## Ca₁₀O₂₆P₆ (P3̄), temperature: 300 K
DFT-r2SCAN results
frequency at 50% cumulative lattice thermal conductivity: 72 cm⁻¹
frequency at 90% cumulative lattice thermal conductivity: 200 cm⁻¹

## Sn5O6 (P21/c), at 300 K
r2SCAN+rVV10 results
frequency at 50% cumulative lattice thermal conductivity: 41 cm⁻¹
frequency at 90% cumulative lattice thermal conductivity: 151 cm⁻¹

## Ba₂H₃I (P3̄m1), temperature: 300 K
DFT-r2SCAN results
frequency at 50% cumulative lattice thermal conductivity: 51 cm⁻¹
frequency at 90% cumulative lattice thermal conductivity: 84 cm⁻¹

## SrAg6O4 (Pnna), at 300 K
DFT-r2SCAN results
frequency at 50% cumulative lattice thermal conductivity: 26 cm⁻¹
frequency at 90% cumulative lattice thermal conductivity: 130 cm⁻¹

## MoSBr (F-43m), at 300 K
DFT-r2SCAN results
frequency at 50% cumulative lattice thermal conductivity: 52 cm⁻¹
frequency at 90% cumulative lattice thermal conductivity: 89 cm⁻¹

## As₂PtSi₃ (P1), temperature: 300 K
DFT-r2SCAN results
frequency at 50% cumulative lattice thermal conductivity: 60 cm⁻¹
frequency at 90% cumulative lattice thermal conductivity: 102 cm⁻¹

## Ga₂Mg₃Se₆ (R3), temperature: 600 K
r2SCAN+rVV10 results
frequency at 50% cumulative lattice thermal conductivity: 31 cm⁻¹
frequency at 90% cumulative lattice thermal conductivity: 88 cm⁻¹

## Ge₃SeTe₂ (P3m1), temperature: 300 K
r2SCAN+rVV10 results
frequency at 50% cumulative lattice thermal conductivity: 51 cm⁻¹
frequency at 90% cumulative lattice thermal conductivity: 116 cm⁻¹

## AlH₃ (Cmcm), temperature: 600 K
DFT-r2SCAN results
frequency at 50% cumulative lattice thermal conductivity: 130 cm⁻¹
frequency at 90% cumulative lattice thermal conductivity: 257 cm⁻¹

## F₆NiPt (R3̄), temperature: 300 K
r2SCAN+U results
frequency at 50% cumulative lattice thermal conductivity: 61 cm⁻¹
frequency at 90% cumulative lattice thermal conductivity: 160 cm⁻¹

## Fe₃O₈Te (P2), temperature: 600 K
r2SCAN+U results
frequency at 50% cumulative lattice thermal conductivity: 83 cm⁻¹
frequency at 90% cumulative lattice thermal conductivity: 227 cm⁻¹

## InMnS₄Zn (Imma), temperature: 600 K
DFT-r2SCAN results
frequency at 50% cumulative lattice thermal conductivity: 39 cm⁻¹
frequency at 90% cumulative lattice thermal conductivity: 129 cm⁻¹

## CoLi₈O₆ (P6₃cm), temperature: 300 K
r2SCAN+U results
frequency at 50% cumulative lattice thermal conductivity: 87 cm⁻¹
frequency at 90% cumulative lattice thermal conductivity: 151 cm⁻¹

## Ba3Ga2N4 (Pnna), at 600 K
DFT-r2SCAN results
frequency at 50% cumulative lattice thermal conductivity: 55 cm⁻¹
frequency at 90% cumulative lattice thermal conductivity: 259 cm⁻¹

## Tm2OS2 (P21/c), at 300 K
DFT-r2SCAN results
frequency at 50% cumulative lattice thermal conductivity: 43 cm⁻¹
frequency at 90% cumulative lattice thermal conductivity: 127 cm⁻¹

## O₄WZr (I4₁/amd), temperature: 600 K
r2SCAN+U results
frequency at 50% cumulative lattice thermal conductivity: 105 cm⁻¹
frequency at 90% cumulative lattice thermal conductivity: 423 cm⁻¹